According to r²SCAN+rVV10, a free-standing (100) film of 8 cation layers cut from tetragonal (P42/nmc) HfO2 (indexed on a 3.6 × 3.6 × 5.2 Å cell, with 3 × (O replaced by NH) on each face per 37 Å² cell) (remark: not checked against measurements; it may have no barrier to the lower form; sensitive to the arrangement of H; only metastable; the k-mesh can miss a band edge) has an IP (average of both sides) of 4.69 eV, an electron affinity referenced to the mean vacuum level of the two surfaces of 0.94 eV and a calculated Eg (counting any surface states) of 3.75 eV.

According to HSE06 on r²SCAN+rVV10 geometries, an unsupported (110) nanosheet comprising 6 cationic layers of t-Hf0.5Zr0.5O2 (P42/nmc) (uncapped, strained -3% along both in-plane axes, Hf and Zr each occupying every other cation plane, face indexed on a 3.6 × 3.6 × 5.2 Å lattice) (remark: this method missed its lab check; it may have no barrier to the lower form; only metastable; the k-mesh can miss a band edge) has an IE from the bulk valence band edge (two-face mean) of 9.04 eV.

According to one-shot HSE06 on r²SCAN+rVV10 orbitals and geometries, an unsupported (101) nanosheet comprising 8 cationic layers of orthorhombic Pca21-ZrO2 (polarization along the c axis, (1×2) surface cell, 1 O²⁻ added to the positive side and 1 removed from the negative side per 74 Å²) (remark: this method missed its lab check; the k-mesh can miss a band edge) has a bulk-based ionization potential (IP) of the positive polar face of 7.58 eV and an IP (bulk VBM, P⁻ surface) of 7.17 eV.